Formula	Space group	Case	Theory	Remark	Result
Si3N4	-	knocked-on silicon atom, β-Si3N4 crystal structure, CN = 4 (N), 182-atom box at 0 K, knocked towards a bond partner at ca. 3° to their bond axis, 3° from a direct hit on a bonded neighbour, inclined 90° to c, N atom 1.7 Å downrange at a lateral offset of 0.1 Å, single run with E_PKA = 22.6 eV	DFT-r2SCAN	not checked against measurements	stored energy of the relaxed damage 9.28 eV
SiC	F-43m	recoiling C atom, bonded to 4 Si, 184-atom cell at 0 K, kicked along [0.75 0.4 1], 54° from pointing at a bonded neighbour, on a line that passes 1.0 Å from the C atom 2.9 Å ahead	r2SCAN molecular dynamics	not checked against measurements	excess energy of the relaxed damaged cell over the undamaged cell following a recoil of 29.7 eV 11.64 eV
AlN	P63mc	recoiling N atom, wurtzite structure, bonded to 4 Al, 192-atom cell at 0 K, kicked about 3° off the line of one of its bonds, away from that neighbour, 68° from pointing at a bonded neighbour, 106° from the c axis, on a line that passes 1.4 Å from the N atom 4.1 Å ahead	r2SCAN molecular dynamics	not checked against measurements	excess energy of the relaxed damaged cell over the undamaged cell following a recoil of 22.6 eV 9.75 eV; excess energy of the relaxed damaged cell over the undamaged cell following a recoil of 24.8 eV 9.55 eV